First-principles data

- CdHgSSe (R3m): PET-OMat-S (machine-learned potential) formation energy -0.4 eV/atom